- Sr/W co-substituted Pca2₁ Hf0.5Zr0.5O2 (Sr on 3.12% of cation sites, W on 3.12% of cation sites), fully relaxed at zero stress, one Hf15Zr15SrWO64 special quasirandom structure, uniform switching path that exchanges the polar and spacer layers: r2SCAN (remark: the same calculation in r2SCAN+rVV10 missed its lab check; real films switch at far lower fields) intrinsic coercive field from the maximum slope of the switching path, forward 9.5 MV/cm, backward intrinsic coercive field (maximum-slope estimate from the switching path) 7.9 MV/cm
- H at the Σ9 (114)[1-10] symmetric tilt grain boundary in fcc Cu, 0.92 solute atoms per nm²: RPBE (remark: the same calculation in r2SCAN missed its lab check; a lower structure may exist) minimum segregation energy over all sites, relative to the most stable bulk Cu site (negative if bound) -0.08 eV
- zero-bias junction of FE Hf0.5Zr0.5O2(001) (Pca2_1) with N-terminated TiN(111) on both sides, 8 cation planes thick, ordered alloy, rock-salt TiN strained to fit the film, abrupt single-domain model, polarization counted from cubic fluorite, with 1 O removed for each outermost cation at its top interface, polarized away from the top interface, planes counted from the interface that the polarization points away from: r2SCAN+rVV10 (remark: not checked against measurements) avg. cation Bader charge, cation plane no. 1 2.56 e, avg. cation Bader charge, cation plane no. 2 2.66 e, avg. cation Bader charge, cation plane no. 3 2.66 e, avg. cation Bader charge, cation plane no. 4 2.66 e, avg. cation Bader charge, cation plane no. 5 2.67 e, avg. cation Bader charge, cation plane no. 6 2.67 e
- ordered AlSb0.5As0.5 (P-4m2, tetragonal), Bi on the Al site, ordered phase of the alloy: HSE06 d_NN(Bi–As) at q = +2 2.72 Å, distance of the Bi atom from the lattice site, charge +2 0.03 Å, d_NN(Bi–As) at q = +1 2.80 Å, distance of the Bi atom from the lattice site, charge +1 0.10 Å, d_NN(Bi–As) at q = 0 2.85 Å, distance of the Bi atom from the lattice site, charge 0 0.18 Å